Calculated properties

[HSE06] MgCdSnSe2S (Cm): mixing enthalpy with respect to P3m1 MgCdSnS3 and P3m1 MgCdSnSe3 = 5.833 meV atom⁻¹